Simulation summary

When pyrochlore Tl2Ge2O7 is calculated with r2SCAN, the magnetic moment is 0.00 μB/atom.

We ran r2SCAN on Mn2ThU7N16 (P4mm) and found that its magnetic moment is 0.00 μB/atom.

When Pb2Sc5Zr2N6 (I4/mmm) is calculated with r2SCAN+rVV10 (remark: the magnetic order is undecided), the magnetic moment is 0.04 μB/atom.

When Ti6ReOs4Bi (P4/nmm) is calculated with r2SCAN, the magnetic moment is 0.00 μB/atom.

When Ba2NI (R-3m) is calculated with r2SCAN+rVV10, the magnetic moment is 0.00 μB/atom.

When Ti6Mo2N9 (Immm) is calculated with r2SCAN (remark: the magnetic order is undecided), the magnetic moment is 0.07 μB/atom.

We ran r2SCAN+rVV10 on r-BN (R3m) and found that its magnetic moment is 0.00 μB/atom.

We ran HSE06 on CsKZn2O3 (Cm) and found that its magnetic moment is 0.00 μB/atom.

When Sb5O6Cl3 (R-3c) is calculated with HSE06, the magnetic moment is 0.00 μB/atom.

We ran r2SCAN+rVV10 on Sr5Pt4Sb4Cl2 (R-3m) and found that its magnetic moment is 0.00 μB/atom.

We ran r2SCAN+rVV10 on BaSi2O5 (Pnma) and found that its magnetic moment is 0.00 μB/atom.

When Ba6Si2O (P2_1/c) is calculated with r2SCAN, the magnetic moment is 0.00 μB/atom.

When VFe3B4 (P21/m) is calculated with r2SCAN (remark: the magnetic order is undecided), the magnetic moment is 0.81 μB/atom.

When GaAl7N8 (Cm) is calculated with r2SCAN, the magnetic moment is 0.00 μB/atom.

When Zn2V3AsO12 (P1) is calculated with r2SCAN, the magnetic moment is 0.00 μB/atom.

We ran r2SCAN on Ti3CO2 (Fddd) and found that its magnetic moment is 0.00 μB/atom.

When SrBe4O5 (Pnna) is calculated with r2SCAN, the magnetic moment is 0.00 μB/atom.

We ran HSE06 on Bi7Ge6SbO24 (R3) and found that its magnetic moment is 0.00 μB/atom.

We ran r2SCAN+rVV10 on Ac5Sb4F3 (P-1) and found that its magnetic moment is 0.00 μB/atom.

When La3BiO (Pm-3m) is calculated with r2SCAN+rVV10, the magnetic moment is 0.00 μB/atom.

When BaPb3Co5Mn3F24 (P1) is calculated with HSE06, the magnetic moment is 0.11 μB/atom.

We ran r2SCAN on Zr3HgC2Sb2 (R-3m) and found that its magnetic moment is 0.00 μB/atom.

We ran r2SCAN+U on Ti7O9 (C2/m) and found that its magnetic moment is 0.00 μB/atom.

We ran HSE06 on CuHg8Cd7O16 (C2/m) (remark: the magnetic order is undecided) and found that its magnetic moment is 0.00 μB/atom.

We ran r2SCAN on ZrNb7In20 (Pmm2) and found that its magnetic moment is 0.00 μB/atom.

When Mg2NiMnO4 (P4/mmm) is calculated with r2SCAN+U, the magnetic moment is 0.00 μB/atom.

When Cu28Be3Ge5 (P31m) is calculated with LDA, the magnetic moment is 0.00 μB/atom.

When LaTc4Ge2 (Cmmm) is calculated with r2SCAN, the magnetic moment is 0.00 μB/atom.

We ran r2SCAN on Ru8Al4Ge3Si3 (P4mm) and found that its magnetic moment is 0.00 μB/atom.

We ran r2SCAN on Li2Ta7C6N2 (C2/m) and found that its magnetic moment is 0.00 μB/atom.

When LuTa3O9 (Pmc21) is calculated with r2SCAN, the magnetic moment is 0.00 μB/atom.

When Ca2Ag3AuZr2O8 (P2) is calculated with r2SCAN, the magnetic moment is 0.00 μB/atom.